Formula	Space group	Case	Theory	E_f [eV atom⁻¹]	observed
FeRhF6	R-3	-	PBE	-1.8	-
rhombohedral Rb-Pd-Tl compound Rb₃Pd₈Tl₄	R3̄m, no. 166	no spin	r²SCAN	-0.1	-
Bi2FeAlO6	P21/c	-	r2SCAN+U	-1.9	-
LaAuPb	F-43m	-	r²SCAN	-0.9	-
orthorhombic SrPd₃Ge₂ (strontium palladium germanide)	Imma, no. 74	-	r²SCAN	-0.7	-
triclinic ordered AsSe₀.₅S₀.₅	P1, no. 1	-	r2SCAN+rVV10	-0.1	-
tetragonal Cs₂CaF₄ (cesium calcium fluoride)	I4/mmm, no. 139	-	r2SCAN0	-3.5	-
orthorhombic Mg-Zr-Ga compound MgZr₃Ga₂	Pmma, no. 51	-	r²SCAN	-0.5	-
rhombohedral KLuTe₂ (potassium lutetium telluride)	R3̄m, no. 166	-	PBE	-1.3	-
cubic Ba-Au-Bi compound Ba₂AuBi	Fm3̄m, no. 225	-	HSE06	-1.0	-
tetragonal SrC₂	-	-	PBE	0.0	formation enthalpy = -75 kJ/mol (tetragonal, 298.15 K)
monoclinic Fr₂TaOF₅	P2₁/m, no. 11	-	r2SCAN+rVV10	-3.3	-
monoclinic Rb₂CuTaS₄ (rubidium copper tantalum sulfide)	C2, no. 5	-	r2SCAN+rVV10	-1.3	-
PtSnSe	Pca21	-	PBE	-0.6	-
monoclinic Na₂BeP₂O₇	C2, no. 5	-	HSE06	-2.4	-
rhombohedral Zr-Fe-Be compound ZrFeBe₂	R3̄m, no. 166	-	r²SCAN	-0.1	-
K2Hg7	P-3m1	-	r²SCAN	-0.2	-
hexagonal LaZnSi (lanthanum zinc silicide)	P6̄m2, no. 187	-	r²SCAN	-0.7	-
orthorhombic PbCuO₂ (lead copper oxide)	Pmma, no. 51	-	r²SCAN	-0.9	-
hexagonal Ca₅Bi₃O₁₂ (calcium bismuth oxide)	P6̄2m, no. 189	-	r²SCAN	-2.2	-
tetragonal LiAcZrO₄ (lithium actinium zirconium oxide)	P4/nmm, no. 129	-	PBEsol	-3.2	-
K2SnF6	Fm-3m	-	r²SCAN	-2.9	-
hexagonal VPH₄Cl₃	P6₃mc, no. 186	-	r²SCAN	-0.8	-
tetragonal Fe-Ni-Al compound Fe₄NiAl₈	I4̄2m, no. 121	-	r²SCAN	-0.2	-